DFT results

| crystal | space group | system | method | remark | result |
|---|---|---|---|---|---|
| Hf2ZrNi3Ga3 | Amm2, No. 38 | - | PBEsol | - | E_form -0.69 eV atom⁻¹ |
| TiTaRu6 | P4/mmm, No. 123 | neutral Ru_Ta, supercell of 32 atoms | N12 | - | N(E) within ~0.4 eV of EF 1.184 states/eV per atom |
| BiGaO3(001) surface | P2_1/c, No. 14 | 11.3 Å thick layer | HSE06 | - | ionization potential (IP) 6.44 eV |
| Sc2VRh5B2 | P4/mbm, No. 127 | neutral Sc_Rh (14-fold site), supercell of 40 atoms | r2SCAN | doubtful: a label or description may not fit the structure that was computed | average nearest-neighbor outward relaxation at the defect site 0.073 Å |
| Y3Au4Ga2(110) surface | C2/m, No. 12 | 8.2 Å thick layer | r2SCAN | - | E_surf 1.40 J/m^2 |
| magnesium orthosilicate | Cmc2_1, No. 36 | Nb_Si, sublattice concentration 1/6 | HSE06 | doubtful | highest spin moment of any atom 0.470 μ_B |
| Cu2SnTe3 | Cm, No. 8 | - | PBEsol | - | N(E) within ~0.4 eV of EF 0.239 states/eV per atom |
| CsCl-type TiRu | - | Nb_Ru, 25% Nb doping | HSE06 | - | N(E) within ~0.4 eV of EF 0.668 states/eV per atom |
| cerium niobate(001) surface | I4_1/a, No. 88 | 5.6 Å thick layer | r2SCAN | - | net spin moment 0.17 μB/atom |
| Nb6TeS | Pm-3 | - | PET-OMAD-S (machine-learned potential) | - | E_form -0.20 eV atom⁻¹ |
| Ru2PtCuAl2 | Cmmm | (100) surface, 8.3 Å film | WC | - | N(E) within ~0.2 eV of EF 1.011 states/eV per atom |
| Cd4SiGe3P4As4 | P1, No. 1 | - | PBEsol | - | E_form -0.09 eV atom⁻¹ |